Computed values

We ran rev-vdW-DF2//r2SCAN+rVV10 on the removal of one surface atom as SiCl2(g) on H-terminated Si(100)-(2×1), one H per dimer atom, with 5.1 HCl per nm² adsorbed (simulation cell with a 1.18 nm² cross-section parallel to the surface) (remark: not checked against measurements; a rebuilt layer, which a real surface needn't reach; an upper bound) and found that its energy of removal at the most favourable site found, using surface ligands where any are needed is 1.67 eV.

When the removal of one surface atom as AlH3(g) on aluminum (100) surface, bare before adsorption, with 18.9 × 10¹⁴ H atoms/cm² adsorbed (simulation cell with a 1.27 nm² cross-section parallel to the surface) is calculated with r2SCAN+rVV10 (remark: not checked against measurements; an upper bound), the energy of removal at the most favourable site found, using surface ligands where any are needed is 1.97 eV.